Simulation summary

formula & symmetry & case & functional & remark & work function [eV] \\
\hline
triclinic copper niobium oxide Cu$_{3}$Nb$_{2}$O$_{8}$ & P$\bar{1}$ & (001) surface plane, 5.8 Å thick film & GGA-PBEsol & not the ground state; doubtful & 6.28 \\